According to LAK on r2SCAN geometries, InGaZnO4 (space group R3m) doped with 1.4×10²¹ cm⁻³ Ta on 11.1% of the Zn sites (crystal with separate Ga and Zn layers, neutral dopants in a periodic supercell, undoped r2SCAN lattice parameters, C_s site symmetry, without SOC) (remark: not checked against measurements; another form is close in energy, and other methods may prefer it) has a centroid of the second-lowest majority-spin Ta d band in the conduction band, measured from the valence band maximum of 4.60 eV, a lower band edge of the next-to-lowest majority-spin Ta d level inside the conduction band, above E_V of 4.24 eV, a top of the second-lowest majority-spin Ta d level in the conduction band above the valence band edge of 4.95 eV, an occupation of the second-lowest resonant Ta d level in the conduction band, spin-majority channel of 0.0 % and a percentage of the second-lowest majority-spin Ta d level in the conduction band residing on the Ta atom of 54 %.